Computed values

ScSbS2Te, sheet by PBE -> lattice parameter a 3.992 Å, length of lattice vector b 6.910 Å, mean nearest-neighbor separation 2.688 Å, height difference Δz between the highest and lowest atoms 6.539 Å, mean bond length at the S site for 3-fold coordination 2.598 Å
D022 HfAl3 by PBE -> mean density of states in a window of roughly ±0.4 eV centred on E_F 0.331 states/eV per atom